DFT results

formula & system & functional & remark & ionization energy [eV] \\
\hline
W$_2$MoS$_6$ & 2D form & HSE03 & - & 6.07 \\
ZnSnS$_2$ & 2D form & HSE06 & doubtful & 6.56 \\